Compound  Space group  Method  Heat of formation [eV/atom]
HfSiC2  Pmc21  vdW-DF3-opt2  -0.2
Pt2Cu5Ag intermetallic  I4/mmm, tetragonal  PET-OMAD-S (machine-learned potential)  -0.1